We ran r²SCAN-D4//ωB97X-D3(BJ) on the gas-phase dissociative ionization e⁻ + FeCpH(CO)2 → FeH(CO)2 + Cp⁺ + 2 e⁻ (remark: not checked against measurements; the double hybrid and the other functionals disagree; a ground state's spin is unsure) and found that its thermochemical threshold energy at 0 K is 12.82 eV.